## Mn4Pd2AlBi in #8
DFT-PBE results
remark: not the ground state
density of states within about 0.2 eV of the Fermi energy: 0.858 states/eV per atom
spin polarization P close to the Fermi level: -45.39 %
largest atomic spin magnetic moment: 3.447 μB

## monoclinic hafnium manganese lead silicide HfMnPb$_2$Si$_2$ in C2/m, no. 12, constrained to the NbMnPb$_2$Si$_2$ lattice
SCAN results
density of states within about 0.2 eV of the Fermi energy: 0.503 states/eV per atom
spin polarization P close to the Fermi level: -25.56 %
largest atomic spin magnetic moment: 3.906 μB

## orthorhombic tantalum molybdenum carbide TaMoC$_2$ in Imm2, no. 44
DFT-PBE results
density of states within about 0.2 eV of the Fermi energy: 0.587 states/eV per atom
average band velocity magnitude at E$_F$: 3.327 10⁵ m/s

## rhombohedral AsGaInSb in R3m, no. 160
DFT-PBEsol results
density of states within about 0.2 eV of the Fermi energy: 0.109 states/eV per atom

## orthorhombic titanium vanadium oxide TiVO$_4$ in Cmmm, no. 65, (100) plane strained biaxially by +1.2%
DFT-PBEsol results
density of states within about 0.2 eV of the Fermi energy: 0.488 states/eV per atom
spin polarization P close to the Fermi level: 98.58 %
largest atomic spin magnetic moment: 0.923 μB
total energy per atom referenced to zero strain: 4.930 meV/atom
average in-plane stress (σ$_{xx}$ + σ$_{yy}$)/2 (tensile > 0): 6.756 GPa

## rock salt aluminium phosphide in Fm$\bar{3}$m, no. 225
WC results
density of states within about 0.2 eV of the Fermi energy: 0.331 states/eV per atom
average band velocity magnitude at E$_F$: 6.510 10⁵ m/s

## trigonal Au-Cu-Sn compound AuCuSn$_2$ in P$\bar{3}$m1, no. 164, uniaxial strain ∥ [1$\bar{1}$00]: -4.5%
LDA (VWN) results
density of states within about 0.2 eV of the Fermi energy: 0.354 states/eV per atom
average band velocity magnitude at E$_F$: 10.77 10⁵ m/s

## trigonal manganese platinum nickel antimonide Mn$_3$PtNi$_2$Sb$_3$ in P3m1, no. 156
DFT-PBEsol results
density of states within about 0.2 eV of the Fermi energy: 0.248 states/eV per atom
spin polarization P close to the Fermi level: 91.96 %
largest atomic spin magnetic moment: 3.603 μB